## O vacancy with 2 H atoms added near the interface between amorphous Al2O3 and β-Ga2O3(-201), 3.1 Å deep in a-Al2O3, measured from interface 1
r2SCAN results
remark: one site in one model; one charge is only metastable; its depth differs with its charge; the same calculation in HSE06 missed its lab check
ε(+3/+2) above the β-Ga2O3 valence band maximum: 0.21 eV